Calculated properties

* intermetallic PtCuAl₄ (P4/mmm), (101) surface, film thickness 6.7 Å: DFT (PBEsol) work function Φ 4.27 eV
* SrLa, (11-20) film, about 8 Å thick, with Ca for the outermost Sr: DFT (PBE) work function Φ 2.82 eV
* calcium copper silicide (CaCu₂Si₂) (I4/mmm), (100) surface, film thickness 8.1 Å: DFT-LDA work function Φ 4.35 eV
* ReSTe (F-43m), (001) surface, 15.0 Å film: DFT (PBEsol) work function Φ 4.76 eV
* TcO2 (P21/c), (010) surface, 7.1 Å film: revPBE work function Φ 5.52 eV
* alpha-Al, (110) surface, film thickness 7.1 Å: r2SCAN meta-GGA work function Φ 4.01 eV [expt.: work function 4.28 eV (fcc, (110) face)]
* titanium germanide (TiGe₂) (Immm), (010) surface, film thickness 8.8 Å: optB86b-vdW work function Φ 4.35 eV
* ordered Hf₁.₅Ti₀.₅CN (P4mm), (110) surface, film thickness 6.8 Å: DFT (PBE) work function Φ 3.05 eV
* intermetallic CoAgAl₂ (P4/mmm), (110) surface, film thickness 6.1 Å: DFT (PBEsol) work function Φ 4.78 eV
* Pt2Mo-type VNi2 (Immm), (110) surface, 10.2 Å film: DFT (PBEsol) work function Φ 4.99 eV
* lithium copper oxide (Li₂CuO₂) (Immm), (010) surface, film thickness 3.6 Å: DFT-LDA work function Φ 3.05 eV
* ordered BiSbSe₀.₅Te₂.₅, v_{Bi}⁰ (next to 1 Se and 5 Te) in a sheet, cell size N_atoms = 20: DFT (PBE) (remark: doubtful) work function Φ 5.20 eV